Computed values

Calculations on a defect pair of a substitutional Ge impurity at the Si site and a N-site vacancy in beta-Si3N4 (charge state -2, total spin 1/2, N site with CN = 3 (avg. N–Si 1.74 Å), point group ≈ Cs) with HSE06 yield a net spin on all the Ge atoms of 0.34 electrons, a net spin on all the N atoms of 0.35 electrons and a net spin on all the Si atoms of 0.31 electrons.

With r2SCAN on HSE06 geometries, we obtain for a defect pair of an O-site vacancy and an O-site vacancy in alpha-quartz GeO2 in P3121 (defect charge +1, electron spin 1/2, point symmetry ~C1) (remark: this charge is never the stable one) a net spin on all the Ge atoms of 0.68 electrons and a net spin on all the O atoms of 0.32 electrons.

Calculations on P on Si's site next to interstitial H in zinc-blende SiGe in F-43m (an ordered alloy, charge +1, spin 1/2, about C3v symmetry) with r2SCAN on HSE06 geometries (remark: this charge is never the stable one) yield a net spin on all the Ge atoms of 0.46 electrons, a net spin on all the H atoms of 0.13 electrons, a net spin on all the P atoms of 0.20 electrons and a net spin on all the Si atoms of 0.21 electrons.